DFT results

formula	symmetry	system	method	remark	result
Ag6Ni2RhAu3	Cmmm, orthorhombic	-	HSE06	-	electronic DOS in a window of about ±0.4 eV centered on the Fermi energy 0.400 states/eV per atom; formation energy referenced to the P4/mmm phases of Ag2NiAu and Ag2RhAu 16.37 meV atom⁻¹
Ba2N2Cl	C2/c, monoclinic	-	PBEsol	-	calculated band-gap energy 0.00 eV
TiFeNiAl	F-43m, cubic	neutral nickel-site vacancy, 32-atom simulation cell	r2SCAN	-	mean outward relaxation of the nearest neighbours around the defect -0.093 Å; maximum displacement of a host atom from its unrelaxed position 0.173 Å
KAuS3	C2/c, monoclinic	cesium on the potassium site, 1/6 substitution	HSE06	-	energy of substitution -0.17 eV
GaAl3As2Sb2(11-20) surface	P3m1, trigonal	slab thickness = 4.2 Å	r2SCAN	-	electron affinity χ 3.73 eV
Mg3Ge2	P43212	(100) surface, 5.3 Å film	PBEsol	doubtful	electronic DOS in a window of about ±0.2 eV centered on the Fermi energy 0.307 states/eV per atom
CsBeBr3	R3m, rhombohedral	neutral bromine-site vacancy, 35-atom simulation cell	PBEsol	-	net spin magnetization integrated over the cell 1 Bohr magnetons; largest on-site spin moment 0.163 Bohr magnetons
VGeO4(110) surface	I41md, tetragonal	slab thickness = 6.6 Å	LDA+U	-	ionization potential (IP) 7.19 eV
BaSiF6	R-3m	(11-20) surface, 7.2 Å film	HSE06	-	surface energy γ 0.25 J/m2
AuAsTe	C2/m, monoclinic	-	WC	-	electronic DOS in a window of about ±0.2 eV centered on the Fermi energy 0.308 states/eV per atom
niggliite (PtSn)	-	germanium on the tin site, 12.5% Ge-doped	r2SCAN	-	electronic DOS in a window of about ±0.4 eV centered on the Fermi energy 0.363 states/eV per atom
TaNbSn4	I4/mcm	neutral Sn vacancy, 24-atom cell	SCAN	-	electronic DOS in a window of about ±0.4 eV centered on the Fermi energy 0.552 states/eV per atom